Calculations on Mn7Ge3O20 [Cm] with r²SCAN yield a G-modulus of 44 GPa and an E-modulus of 117 GPa.
Calculations on Ti19N20 [No. 47] with r²SCAN yield a net magnetic moment μ of 0.0 μB per atom.